[DFT (PBEsol)] intermetallic CoFe (space group Pm-3m, cubic), uniaxial strain ∥ [111]: +3%, transverse dimensions constant: mean distance to the nearest neighbour = 2.431 Å, shortest distance from Co to its first shell of neighbours = 2.431 Å, longest distance from Co to its first shell of neighbours = 2.495 Å
[DFT (r2SCAN)] NbC (niobium carbide) (space group P6₃/mmc, hexagonal), using the NbN cell parameters: mean distance to the nearest neighbour = 2.193 Å, mean distance from the C site to its 6 nearest neighbours = 2.223 Å
[DFT (PBE)] MgCu3 (space group Cmmm), on the lattice of MgAg3: mean distance to the nearest neighbour = 2.896 Å, mean distance from the Cu site to its 12 nearest neighbours = 2.961 Å
[DFT (r2SCAN)] WMo3O12, sheet, +1% biaxial strain in its plane: mean distance to the nearest neighbour = 1.769 Å, height between the outermost atoms = 6.270 Å, shortest distance from Mo to its first shell of neighbours = 1.666 Å, longest distance from Mo to its first shell of neighbours = 2.154 Å
[DFT-LDA] MgSnO₃ (magnesium metastannate) (space group P4mm, tetragonal) (remark: doubtful): mean distance to the nearest neighbour = 1.993 Å, mean distance from the Sn site to its 5 nearest neighbours = 2.001 Å
[DFT (PBEsol)] AlSb (aluminum antimonide), isolated sheet, in-plane uniaxial ε = -0.75%, ⊥ shortest lattice translation: mean distance to the nearest neighbour = 2.789 Å, height between the outermost atoms = 5.922 Å, shortest distance from Al to its first shell of neighbours = 2.767 Å, longest distance from Al to its first shell of neighbours = 2.813 Å, transverse strain in the plane = 1.242 %
[DFT (PBE)] ErZn5 (space group P6/mmm), -1.5% uniaxial strain along [0001], other dimensions held (remark: doubtful: the cells may be in different spin or electronic states, so their differences needn't come from the stated change): mean distance to the nearest neighbour = 2.676 Å, shortest distance from Er to its first shell of neighbours = 3.085 Å, longest distance from Er to its first shell of neighbours = 3.390 Å
[DFT (PBEsol)] titanium magnesium zinc sulfide (Ti₄MgZnS₈) (space group F-43m, cubic), using the Sc₄MgZnS₈ cell parameters: mean distance to the nearest neighbour = 2.462 Å, mean distance from the Ti site to its 6 nearest neighbours = 2.527 Å